{"compound": "a-InGaO (In:Ga = 3:1)", "system": "In atom (with a share of the trapped electrons; neighbours O at 2.10, 2.14 and 2.19 Å; nearest metal Ga at 2.64 Å; 2.02 Å from the defect) at an O vacancy (charge 0; the missing O was bonded to 1 In and 2 Ga; nearest metals Ga at 2.0 Å, In at 2.0 Å, Ga at 2.7 Å, Ga at 3.2 Å and In at 3.5 Å)", "method": "HSE06 ΔSCF on r2SCAN geometries", "remark": "not checked against measurements; a learned potential made the glass", "indium 3d core-level binding energy minus its mean value in the film without defects [eV]": -0.59}
{"compound": "non-crystalline Si3N4 with 4.3 surface NH2 and 4.3 surface NH per square nanometer", "system": "trimethoxy(phenyl)silane adsorbed, slab cell with a surface area of 1.16 nm²", "method": "transition-state theory on ωB97M-V//r2SCAN+rVV10", "remark": "not checked against measurements; one patch of a glass that a learned potential made; the reference surface relaxed to a lower form; the slab has a lower form", "Arrhenius activation energy of molecular desorption at 250 °C [eV]": 0.98, "log10 k_des (k_des in s⁻¹) for desorption of the intact molecule at 150 °C": 6.8, "log10 k_des (k_des in s⁻¹) for desorption of the intact molecule at 250 °C": 9.1, "log10 k_des (k_des in s⁻¹) for desorption of the intact molecule at 350 °C": 10.6, "log10 k_des (k_des in s⁻¹) for desorption of the intact molecule at 450 °C": 11.6}